DFT results

With RPBE, we obtain for diffusion of platinum-site rhenium via platinum vacancies in fcc platinum (path: the lowest for long-range travel) an activation energy for migration of 2.49 eV.

Calculations on antimony diffusion via vacancies in cubic hafnium(III) nitride (Fm-3m) (on the Hf sublattice, in a pair with one Hf vacancy) with r²SCAN (remark: not checked against measurements; activation energies built on it missed their lab check) yield a migration barrier in all three dimensions of 4.38 eV and a peak energy of the highest impurity–vacancy exchange step, measured from the most strongly bound impurity–vacancy pair of 4.38 eV.

Calculations on Fe migration by the vacancy mechanism in VN (P-6m2) (on V's site, paired with a vacancy of V) with optB86b-vdW on r2SCAN geometries (remark: not checked against measurements; activation energies built on it missed their lab check) yield a migration barrier within the (001) plane of 2.32 eV, an E_m (3D), upper bound of 2.73 eV and a peak energy of the highest impurity–vacancy exchange step, measured from the most strongly bound impurity–vacancy pair of 2.04 eV.

With r²SCAN, we obtain for diffusion of the interstitial H in bulk B20 CoSi (remark: this method missed its lab check) a diffusion barrier of 0.95 eV.

Calculations on Pd(i) diffusion in cubic trimolybdenum silicide (Pm-3n) with RPBE on r2SCAN geometries (remark: not checked against measurements) yield a migration barrier in all three dimensions of 1.35 eV and a solution energy at the highest saddle point, relative to bulk Pd of 6.92 eV.

With RPBE, we obtain for diffusion of the pair of substitutional W and a vacancy on Si sites along the (113) twin boundary in C54 TiSi2 (cell setting with a < b < c) (remark: not checked against measurements; a lower path may exist) an energy barrier to migration along [1-10] of 0.96 eV, a lowest-direction migration energy relative to bulk of 0.06 eV and a migration barrier in the easiest direction minus the bulk's, plus the segregation energy of -2.73 eV.

With RPBE on r2SCAN geometries, we obtain for Cr(i) diffusion in cubic trinickel silicide (Pm-3m) (remark: not checked against measurements) a migration barrier within the (001) plane of 0.71 eV, a migration barrier in all three dimensions of 1.30 eV, a solution energy at the highest saddle point, relative to bulk Cr of 4.48 eV, a true interstitial energy above the ground-state configuration on a host lattice site of 0.61 eV and an interstitial migration energy E_m along a path that never takes a substitutional site of 0.76 eV.

Calculations on Cr(i) diffusion in trigonal ditantalum carbide (P-3m1) with r²SCAN (remark: not checked against measurements) yield a migration barrier within the (001) plane of 2.92 eV, an E_m (3D), upper bound of 4.14 eV and a solution energy at the highest saddle point, relative to bulk Cr of 8.37 eV.

Calculations on Cr(i) diffusion in orthorhombic zirconium disilicide (Cmcm) (axis convention c < a < b) with optB86b-vdW on r2SCAN geometries (remark: not checked against measurements) yield a migration barrier within the (010) plane of 3.65 eV, an E_m (3D), upper bound of 5.59 eV and a solution energy at the highest saddle point, relative to bulk Cr of 4.10 eV.

Calculations on indium diffusion via vacancies in cubic OsAl (Pm-3m) (on the Os sublattice, in a pair with one Os vacancy) with optB86b-vdW on r2SCAN geometries (remark: not checked against measurements; an upper bound; activation energies built on it missed their lab check) yield a migration barrier in all three dimensions of 2.95 eV and a peak energy of the highest impurity–vacancy exchange step, measured from the most strongly bound impurity–vacancy pair of 2.04 eV.

Calculations on indium diffusion via vacancies in hexagonal tantalum(III) nitride (P-62m) (on the Ta sublattice, in a pair with one Ta vacancy) with r²SCAN (remark: not checked against measurements; activation energies built on it missed their lab check) yield a migration barrier within the (001) plane of 4.27 eV, an E_m (3D), upper bound of 6.05 eV and a peak energy of the highest impurity–vacancy exchange step, measured from the most strongly bound impurity–vacancy pair of 0.57 eV.

Calculations on iron diffusion via vacancies in orthorhombic dinickel silicide (Pnma) (Ni-substitutional, in a pair with V_Ni, axes chosen so that c > a > b) with PBEsol on r2SCAN geometries (remark: not checked against measurements; activation energies built on it missed their lab check) yield an activation energy for migration in the [010] direction of 1.33 eV, an upper bound on E_m for in-plane migration in (100) of 1.59 eV, an E_m (3D), upper bound of 2.00 eV and a peak energy of the highest impurity–vacancy exchange step, measured from the most strongly bound impurity–vacancy pair of 1.33 eV.

With RPBE on r2SCAN geometries, we obtain for In(i) diffusion in hexagonal tantalum diboride (P6/mmm) (remark: not checked against measurements) a migration barrier within the (001) plane of 2.10 eV, an E_m (3D), upper bound of 5.01 eV, a solution energy at the highest saddle point, relative to bulk In of 14.36 eV, a true interstitial energy above the ground-state configuration on a host lattice site of 0.39 eV and an interstitial migration energy E_m along a path that never takes a substitutional site of 4.60 eV.

Calculations on Si(i) diffusion in hexagonal molybdenum monocarbide (P-6m2) with RPBE on r2SCAN geometries (remark: not checked against measurements) yield a migration barrier within the (001) plane of 1.78 eV, an E_m (3D), upper bound of 4.76 eV and a solution energy at the highest saddle point, relative to bulk Si of 6.31 eV.

With RPBE, we obtain for diffusion of the pair of substitutional B and a vacancy on Si sites along the Σ5 (310)[001] symmetric tilt grain boundary in fluorite NiSi2 (remark: not checked against measurements; a lower path may exist) an energy barrier to migration along [001] of 1.59 eV.

With PBEsol on r2SCAN geometries, we obtain for zirconium diffusion via vacancies in tetragonal iridium(IV) oxide (P4_2/mnm) (on the Ir sublattice, in a pair with one Ir vacancy) (remark: not checked against measurements; a structure wasn't relaxed in its final electronic state; activation energies built on it missed their lab check) an activation energy for migration in the [001] direction of 4.90 eV, an E_m (3D), upper bound of 4.90 eV and a peak energy of the highest impurity–vacancy exchange step, measured from the most strongly bound impurity–vacancy pair of 2.60 eV.

With r²SCAN, we obtain for diffusion of the pair of substitutional Sn and a vacancy on Si sites along the (110) twin boundary in MnP-type NiSi (remark: not checked against measurements) an energy barrier to migration along [001] of 2.11 eV, an energy barrier to migration along [1-10] of 2.11 eV, a lowest-direction migration energy relative to bulk of 0.64 eV and a migration barrier in the easiest direction minus the bulk's, plus the segregation energy of -0.44 eV.

Calculations on diffusion of the interstitial H in bulk NiAl with rev-vdW-DF2 (remark: the same calculation in r2SCAN missed its lab check) yield a diffusion barrier of 0.51 eV.

With RPBE, we obtain for in-plane migration of the substitutional Ta plus Al-site vacancy pair along the Σ3 (111)[1-10] symmetric tilt boundary of IrAl with the CsCl structure (remark: not checked against measurements) an energy barrier to migration along [1-10] of 2.10 eV, an energy barrier to migration along [11-2] of 2.10 eV, a lowest-direction migration energy relative to bulk of -1.81 eV and a migration barrier in the easiest direction minus the bulk's, plus the segregation energy of -2.09 eV.

With r²SCAN, we obtain for Au(i) diffusion in hexagonal tungsten monocarbide (P-6m2) (remark: not checked against measurements) a migration barrier within the (001) plane of 2.64 eV, an E_m (3D), upper bound of 4.21 eV, a solution energy at the highest saddle point, relative to bulk Au of 16.33 eV, a true interstitial energy above the ground-state configuration on a host lattice site of 1.00 eV and an interstitial migration energy E_m along a path that never takes a substitutional site of 4.67 eV.

With PBEsol on r2SCAN geometries, we obtain for Au migration by the vacancy mechanism in NbN (P-6m2) (on Nb's site, paired with a vacancy of Nb) (remark: not checked against measurements; activation energies built on it missed their lab check) a migration barrier within the (001) plane of 2.53 eV, an E_m (3D), upper bound of 3.54 eV and a peak energy of the highest impurity–vacancy exchange step, measured from the most strongly bound impurity–vacancy pair of 1.81 eV.

Calculations on diffusion of the pair of substitutional Sn and a vacancy on Si sites along the (112)[1-10] symmetric tilt grain boundary in C11b MoSi2 with GGA-PBEsol (remark: not checked against measurements) yield an energy barrier to migration along [1-10] of 2.82 eV, an energy barrier to migration along [11-1] of 4.13 eV, a lowest-direction migration energy relative to bulk of 1.96 eV and a migration barrier in the easiest direction minus the bulk's, plus the segregation energy of -1.31 eV.

With RPBE, we obtain for Re(i) in orthorhombic Al6Re (Cmcm) (remark: the same calculation in r2SCAN missed its lab check on diffusion in compounds; a lower path may exist) a migration energy along a of 1.22 eV, a sum of defect formation energy and migration barrier along a, stoichiometric crystal at 300 °C of 3.89 eV, a migration energy E_m (∥ b) of 1.38 eV, an activation energy for diffusion along b (formation + migration), stoichiometric crystal at 300 °C of 4.05 eV, a migration energy along the c axis of 1.72 eV and an activation enthalpy for diffusion parallel to c, ΔH_f + ΔH_m, at stoichiometry and 300 °C of 4.39 eV.

With RPBE, we obtain for diffusion of the pair of substitutional Cu and a vacancy on N sites along the Σ13 (510)[001] symmetric tilt grain boundary in rock-salt TiN (remark: not checked against measurements) an energy barrier to migration along [001] of 2.55 eV.

Calculations on diffusion of arsenic-site nitrogen via arsenic vacancies in cubic aluminium arsenide (path: the lowest for long-range travel, charge -1) with HSE (remark: not checked against measurements) yield an activation energy for migration of 2.28 eV, a volume of migration, defined as +∂E_m/∂p of 0.3 Å³, a biaxial strain sensitivity of the activation energy for migration, (001) plane, tension positive, signed minimum over orientations of -197 meV/%, a rate of change of the diffusion barrier with equibiaxial tensile strain in the (001) plane, highest value over orientations of 219 meV/%, a smallest signed change in migration barrier per unit tensile strain over all orientations, uniaxial stress along [110] of -135 meV/% and an upper limit over orientations of the slope of hopping barrier versus tensile strain, uniaxial loading along [110] of 126 meV/%.